When interstitial vanadium in silicon-I (charge +2, spin 3/2, about Td symmetry, nucleus: Si with 4 Si at 2.34 to 2.35 Å, 4.82 Å from the atom with the most spin, mean of 4 alike) is calculated with r²SCAN on HSE06 geometries, the net spin on the atom (in its Voronoi cell) is 0.017 electrons.